Computed values

zinc-blende ZnS(110) surface (space group F-43m, #216), film thickness 17.1 Å by PET-MAD-S 1.6 (machine-learned potential) → surface energy 0.5 J/m²
SnGeSSe (space group Pmc21), (110) surface, 14.6 Å film by DFT (PBEsol) → electron affinity 4.1 eV
LiGaSe2(11-20) surface (space group R3m, #160), film thickness 16.2 Å by DFT (PBE) → electron affinity 4.8 eV
CuPt-ordered InAlP2(11-20) surface, film thickness 8.0 Å by DFT (LDA) → electron affinity 4.4 eV
Nb2CN(11-20) surface (space group P3m1, #156), film thickness 8.1 Å by DFT (PBE) → work function 3.9 eV
AuAlTe2(11-20) surface (space group P3m1, #156), film thickness 4.4 Å by DFT (PBEsol) → mean distance to the nearest neighbour 2.591 Å, distance between the film's outermost nuclei 3.507 Å, shortest distance between two atoms 2.582 Å
MgZn3Sn2Si2O12 (space group R3) by DFT (PBEsol) (remark: doubtful) → hole mass (harmonic mean over directions) 2.761 m_e
HfZrSi2O8 (space group I-4m2), Sb substituting for Si (site 2 of 2), 16.7% Sb by DFT (PBEsol) (remark: doubtful) → theoretical widest gap near the Fermi level 2.562 eV
KRbAgAlF6 (space group F-43m, #216) by DFT (PBEsol) → electron effective mass 0.53 electron masses
In2GaSb3(010) surface (space group Imm2, #44), film thickness 20.3 Å by DFT (PBEsol) → ionization energy 4.4 eV
RuCuAl4 (space group P4/mmm, #123) by DFT (r2SCAN) (remark: doubtful: it includes the strain energy of another functional's geometry) → formation energy -0.3 eV per atom
HgZn3S4(010) surface (space group Cm, #8), film thickness 9.6 Å by LAK → electron affinity 3.8 eV
YNbO4 (space group P21), neutral Nb vacancy, 24-atom cell, from the pure elements by DFT (PBEsol) → formation energy 13.8 eV
RuCuAl2 (space group P4/mmm) by DFT (LDA) → density of states within about 0.2 eV of the Fermi level 0.296 states/eV per atom, mean Fermi velocity 6.699 10⁵ m/s
TiSnSSe3 (space group Pm), Sc substituting for Ti, 12.5% Sc by r2SCAN+D3(BJ) (remark: doubtful) → density of states within about 0.4 eV of the Fermi level 0.236 states/eV per atom
Cd10Hg2SeSTe10 (space group P1, #1) by SevenNet-0 (machine-learned potential) → formation energy -0.5 eV per atom